First-principles data

trigonal lanthanum borogermanate (LaGeBO₅) (#144); r2SCAN; density: 5.15 g/cm³; energy above competing phases: -5 meV/atom; cohesive energy: 6.30 eV/atom
triclinic Ni₁₂Al₈Si₄H (#1), spin-unpolarized; r2SCAN; density: 6.22 g/cm³; cohesive energy: 4.75 eV/atom; states at Fermi level: 0.278 per eV per atom
cubic PdTl (#221); r2SCAN+rVV10; density: 13.82 g/cm³; energy above competing phases: 65 meV/atom; cohesive energy: 3.57 eV/atom; states at Fermi level: 0.29 per eV per atom
orthorhombic ferric arsenate (FeAsO₄) (#20); r2SCAN+U; density: 3.35 g/cm³; energy above competing phases: 39 meV/atom; vs lab value: FeAsO4 (monoclinic, P21/c): density 4.32 g/cm³ (single crystal, specific gravity)
orthorhombic CsAgBeS₂ (#67); r2SCAN; density: 4.27 g/cm³; energy above competing phases: -13 meV/atom; cohesive energy: 3.65 eV/atom
TlGaF4 (C2/c); r2SCAN+rVV10; density: 6.88 g/cm³; energy above competing phases: -34 meV/atom; cohesive energy: 4.16 eV/atom
trigonal dihafnium sulfide (Hf₂S) (#164); r2SCAN; density: 11.15 g/cm³; energy above competing phases: 30 meV/atom; cohesive energy: 6.37 eV/atom; states at Fermi level: 0.24 per eV per atom; vs lab value: Hf2S (P63/mmc): density 11 g/cm³ (x-ray)
Nb3Os (P4/mmm); r2SCAN; density: 11.60 g/cm³; energy above competing phases: 26 meV/atom; cohesive energy: 7.14 eV/atom; states at Fermi level: 0.42 per eV per atom; vs lab value: Nb3Os (Pm-3n): density 11.59 g/cm³
hexagonal CaIr₃B₂ (#191); r2SCAN; density: 13.32 g/cm³; cohesive energy: 6.60 eV/atom; states at Fermi level: 0.169 per eV per atom
chalcopyrite copper gallium selenide; r2SCAN+rVV10; density: 5.62 g/cm³; energy above competing phases: -41 meV/atom; cohesive energy: 3.70 eV/atom; vs lab value: density 5.56 g/cm³ (chalcopyrite), cohesive energy 3.456 eV per atom (heat of atomization)
hexagonal Mo₅N₆ (#193); r2SCAN; density: 8.16 g/cm³; cohesive energy: 5.64 eV/atom; states at Fermi level: 0.05 per eV per atom
trigonal Sr₂Ir (#164); PBE; density: 5.25 g/cm³; energy above competing phases: 217 meV/atom; cohesive energy: 3.49 eV/atom; states at Fermi level: 0.69 per eV per atom